DFT (r2SCAN) run on B at the coincidence-site interface formed by Rh(111) and wurtzite-type AlN(000-1) with N termination, most stable site, one solute atom per 0.75 nm², matched at 4:3 surface cells, rotated by 30°, AlN strained by -0.1% and -0.1% (remark: an idealized interface, with no sites tried inside the AlN) finished: closest B-N separation at the solute atom = 1.41 Å, closest B-Rh separation at the solute atom = 1.94 Å, atoms-in-molecules (AIM) charge of the B solute atom = 1.13 e, site volume of the B solute from Voronoi tessellation = 9.0 Å^3